| Compound | Symmetry | Case | Method | Remark | Result |
|---|---|---|---|---|---|
| ordered Mg0.5Zn0.5Se | P3m1, no. 156 | at p = 3 GPa | r²SCAN | - | lattice parameter a 4.033 angstrom; lattice constant c 6.623 angstrom; crystal density 4.407 g/cm3; mean NN distance 2.447 angstrom; minimum first-shell distance around Se 2.421 angstrom; d_max from Se to its first coordination shell 2.537 angstrom |
| Ba4H4At3Cl | I4mm | - | r²SCAN | - | effective mass of electrons 0.56 mₑ |
| Y2InBiO7 | Ama2 | - | GGA-PBEsol | - | θD from elastic constants 445.8 K |
| AlZn2 | C2/m, no. 12 | using the Au2Al cell parameters | N12 | - | average DOS within approximately ±0.2 eV of the Fermi level 0.340 states/eV per atom |
| TlKO2 | P63/mmc, no. 194 | using the KInO2 cell parameters | B1WC | - | computed Eg^dir 2.408 eV |
| ordered Sc0.25Ga0.5Al0.25N | P2/m, no. 10 | - | GGA-PBEsol | - | atomic volume 9.6 Å³/atom |
| ordered Ga0.25Al0.75P0.75As0.25 | Pm, no. 6 | - | r²SCAN | - | crystal density 3.139 g/cm3; mean NN distance 2.379 angstrom; lattice parameter a 6.412 angstrom; unit-cell parameter b 3.896 angstrom; lattice constant c 6.746 angstrom; cell angle beta (conventional cell) 90.02 ° |
| N2Te3O | Cc, no. 9 | - | r2SCAN+D3(BJ) | - | average DOS within approximately ±0.4 eV of the Fermi level 0.221 states/eV per atom |
| Ge3P4 | P-43m | - | GGA-PBEsol | - | bulk modulus B 60 GPa |
| SnSeS | P2/m, no. 10 | - | DFT-LDA | - | minimum optical phonon frequency ω_min at the Γ point (imaginary modes negative) 66.88 cm^-1 |
| ordered In0.4Al0.6P0.8Sb0.2 | R3m, no. 160 | - | GFN1-xTB (tight binding) | without LO-TO splitting | highest Γ-point phonon frequency 455 cm^-1 |
| Mo2Ta | Cmcm, no. 63 | - | EAM (force field) | without LO-TO splitting | highest Γ-point phonon frequency 254 cm^-1 |
| BeCd2STe2 | P63mc | - | r²SCAN | - | computed Eg^dir 0.781 eV |
| Ag2BeGeSe4 | I-4, no. 82 | - | HISS+SOC | - | computed E_gap 2.22 eV |
| HfTiGe2Te2 | P4mm | - | HSE | without LO-TO splitting | highest Γ-point phonon frequency 286 cm^-1 |
| Hf4N2AsTe | P-6m2, no. 187 | - | WC | - | average DOS within approximately ±0.2 eV of the Fermi level 0.379 states/eV per atom |
| SnTi | P63/mmc, no. 194 | - | TM | - | average DOS within approximately ±0.2 eV of the Fermi level 0.706 states/eV per atom; Fermi-surface average of vF 2.812 10⁵ m/s |
| Ag3Nb | P4/nmm, no. 129 | - | r²SCAN | - | ΔEf 0.16 eV atom⁻¹ |
| Ti6CN5 | P-6m2, no. 187 | - | HSE | - | ΔEf -1.30 eV atom⁻¹ |
| PtBi2 | Fm-3m, no. 225 | - | GGA-PBEsol | without LO-TO splitting | highest Γ-point phonon frequency 106 cm^-1 |
| Ni5Si | C2/m, no. 12 | - | HSE | - | average DOS within approximately ±0.4 eV of the Fermi level 0.313 states/eV per atom; spin polarization near EF -17.41 %; highest spin moment of any atom 0.941 Bohr magnetons |
| Pd5Ge7 | I4mm | - | HSE03 | - | computed E_gap 0.00 eV |
| SnHfSe2Te2 | Pm, no. 6 | - | optB88-vdW | - | atomic volume 30.8 Å³/atom |
| ordered HfSn0.5Si0.5O4 | Cmm2, no. 35 | - | mBJ | - | mh* (harmonic average over directions) 2.442 mₑ |
| W3Nb | Immm, no. 71 | - | r²SCAN | - | crystal density 16.33 g/cm3; mean NN distance 2.757 angstrom; lattice parameter a 3.196 angstrom; unit-cell parameter b 4.524 angstrom; lattice constant c 9.061 angstrom; shortest distance between tungsten and a neighbouring atom 2.753 angstrom |
| Pt6CdAg3 | Pm | +0.75% biaxial strain in the (010) plane | r²SCAN | - | average DOS within approximately ±0.2 eV of the Fermi level 0.556 states/eV per atom; ΔE vs. the undeformed cell 1.892 meV/atom; average in-plane normal stress (+ tensile, − compressive) 2.340 GPa |
| Al4Ir | R-3m, no. 166 | - | PET-OMat-S (machine-learned potential) | without LO-TO splitting | highest Γ-point phonon frequency 389 cm^-1 |
| GaSc4N5 | I-4 | - | HSE | - | computed E_gap 3.89 eV |
| BaSrZn | F-43m | - | r²SCAN | - | ΔEf -0.01 eV atom⁻¹ |
| Ag2AcBSe4 | I222, no. 23 | - | r²SCAN | - | ΔEf -0.86 eV atom⁻¹ |
| AuCs2I | Fm-3m, no. 225 | - | SevenNet-l3i5 (machine-learned potential) | - | longitudinal wave velocity of the polycrystalline aggregate 1.746 km s⁻¹; transverse wave speed cT in a polycrystalline solid 0.839 km s⁻¹; θD from elastic constants 78.16 K |
| Au2MgF8 | C2/m, no. 12 | - | optB88-vdW | - | computed Eg^dir 1.198 eV |